Simulation summary

crystal & case & theory & remark & q_Bader(Si, reacting atom) at the TS [e] & q_Bader(F, reacting atom) at the TS [e] & q_Bader(B, reacting atom) at the TS [e] & q_Bader(Cl, reacting atom) at the TS [e] \\
\hline
amorphous-phase SiO2, θ(F) = 4.1 nm⁻² & ligand transfer F* + BCl3 → Cl* + BFCl2, which hands Cl to a top Si atom (originally bonded to 3 O and 1 F), 1.45 nm² supercell & r²SCAN+rVV10 & one patch of a glass that a learned potential made & 3.32 & -0.87 & 2.17 & -0.68 \\